formula, symmetry, theory, average Ru-site bond length (12 nearest neighbors) [Å]
FeCo3Ru4Ni6, "Pm, monoclinic", r2SCAN, 2.579
Pt3AgRu4, "P2/m, monoclinic", PBEsol, 2.702